First-principles data

α-quartz O2Si, substitutional Hf on the Si site neighboring an O-site vacancy, charge +1, spin 1/2, about C1 symmetry, nucleus: O with 2 Si at 1.59 to 1.65 Å, 1.59 Å from the atom with the most spin by HSE06 (remark: this charge is never the stable one) -> isotropic hyperfine interaction with the oxygen-17 nucleus -57.0 MHz, uniaxial hyperfine constant b of the oxygen-17 nucleus (A∥ = a + 2b) -12.6 MHz, nuclear quadrupole coupling constant of ¹⁷O -5.17 MHz, asymmetry parameter of the electric-field-gradient (EFG) tensor 0.14, net spin within the atom's Voronoi cell 0.078 electrons, integrated s spin density inside the atomic PAW sphere 0.007 electrons